## TiGeO$_{4}$ [Cmmm]
PBEsol results
orientationally averaged effective hole mass (harmonic average): 1.658 m₀